Calculated properties

The (101) surface of YCu4Zn2 (space group I4/mmm) (7.8 Å film) was studied in HSE06, where its calculated bandgap energy equals 0.00 eV.
Mg2Ni10AsP3 (space group C2, no. 5) was studied in HSE06, where its calculated bandgap energy equals 0.00 eV.
the (001) Ag2ClF2 surface (space group Fddd, no. 70) (film thickness 9.5 Å) was studied in PBEsol, where its calculated bandgap energy equals 0.00 eV.
Within HSE06, the (110) surface of Nb5Pt4Cu (space group P4/mmm) (3.9 Å film) is found to have a calculated bandgap energy of 0.00 eV.
Within r2SCAN, the (110) Mg3Zn2In surface (space group P4/mmm, no. 123) (film thickness 4.6 Å) is found to have a calculated bandgap energy of 0.00 eV.
MgCu2SiTe4 (space group Pmn21, no. 31) was studied in r2SCAN, where its calculated bandgap energy equals 1.01 eV.
FrTlCl3 (space group Fm-3m, no. 225) was studied in HISS, where its calculated bandgap energy equals 2.36 eV.
Within HSE06, the (100) Sc2Cu2In surface (space group P4/mbm, no. 127) (film thickness 10.7 Å) is found to have a calculated bandgap energy of 0.00 eV.
the (001) CaAuAl2 surface (space group Cmcm, no. 63) (film thickness 10.5 Å) was studied in HSE06, where its calculated bandgap energy equals 0.00 eV.
Within revPBE0, Cu2SiTe3 (space group Cc, no. 9) is found to have a calculated bandgap energy of 1.70 eV.
CaMnF6 (space group C2/m, no. 12) was studied in HSEsol, where its calculated bandgap energy equals 5.49 eV.
Within HSE06, the (11-20) La3ZnN surface (space group R-3c, no. 167) (film thickness 10.6 Å) is found to have a calculated bandgap energy of 0.00 eV.
Within PBEsol, the (010) La2NiSb surface (space group Pnma, no. 62) (film thickness 9.0 Å) is found to have a calculated bandgap energy of 0.00 eV.
the (100) SrAg2GaSi surface (space group I4mm, no. 107) (film thickness 6.7 Å) was studied in HISS, where its calculated bandgap energy equals 0.00 eV.
Mg2Zn2TeSe3 (space group Cm, no. 8) was studied in vdW-DF2, where its calculated bandgap energy equals 0.80 eV.
Within PBEsol, Sc5RuAu4 (space group P4/mmm, no. 123) is found to have a calculated bandgap energy of 0.00 eV.
Within SG4, Ta3In (space group P4/mmm, no. 123) is found to have a calculated bandgap energy of 0.00 eV.
CuIn5 (space group I4/mcm, no. 140) was studied in r2SCAN+SOC, where its calculated bandgap energy equals 0.00 eV.
Within HISS, the (001) Mg2Rh surface (space group Cmcm, no. 63) (film thickness 13.4 Å) is found to have a calculated bandgap energy of 0.00 eV.
the (001) Na3Ca2TaO6 surface (space group Fddd, no. 70) (film thickness 9.8 Å) was studied in HSE06, where its calculated bandgap energy equals 3.79 eV.
Within r2SCAN, a (100) film of Rh5Ge3 (about 14 Å thick) is found to have a calculated bandgap energy of 0.00 eV.
the (11-20) BaMgAuAg surface (space group R3m, no. 160) (film thickness 9.5 Å) was studied in PBEsol, where its calculated bandgap energy equals 0.00 eV.
the (100) ZrNiSi surface (space group Imm2, no. 44) (film thickness 5.9 Å) was studied in LDA, where its calculated bandgap energy equals 0.00 eV.
the (001) Ge3Si surface (space group P21/m, no. 11) (13.0 Å layer with hydrogen surface passivation) was studied in HSEsol, where its calculated bandgap energy equals 1.12 eV.